First-principles data

PET-MAD-S 1.6 (machine-learned potential) run on δ′-NNb, substitutional rhenium on the niobium site (ReNb), 1 out of 18 finished: substitution energy = 4.4 eV
DFT-LDA run on Al₂Ga₅Sb₇ in P1, #1, neutral antimony vacancy defect (VSb) (site 3 of 4), 28-atom supercell, elemental reference states (remark: doubtful: it includes the strain energy of another functional's geometry) finished: defect formation enthalpy ΔH_f = 3.4 eV
r2SCAN meta-GGA run on AlO₃Y perovskite, substitutional palladium on the aluminum site (PdAl), x_Pd = 25% finished: net magnetic moment of the simulation cell (spin only) = 1 Bohr magnetons, largest single-site spin moment (m_max) = 0.601 Bohr magnetons
r2SCAN+rVV10 run on NiCu5Al6 in Cmmm, (010) surface, 18.5 Å film finished: surface energy σ = 1.2 J/m²